| Compound | Case | Method | Magnetic moment within the Al's atomic spheres (at 7.16 fs) [μB] | Magnetic moment within the Al's atomic spheres (at 15.94 fs) [μB] | Magnetic moment within the Al's atomic spheres (at 24.91 fs) [μB] | Magnetic moment within the Al's atomic spheres (at 36.33 fs) [μB] | Magnetic moment within the Al's atomic spheres (at 48.25 fs) [μB] | Magnetic moment within the Al's atomic spheres (at 58.51 fs) [μB] |
|---|---|---|---|---|---|---|---|---|
| initially clean Al(110) with 2.2 O atoms added per nm² | recoil ejection of Al from the surface, kick along the outward normal to the Al atom, which has 6 Al-Al and 2 Al-O bonds to the surface and lies 1.29 Å below the highest atom, 0.90 nm² cell at 0 K, one trajectory after a recoil of 8.335 eV | r²SCAN molecular dynamics | 0.00 | 0.00 | 0.00 | 0.00 | 0.00 | 0.00 |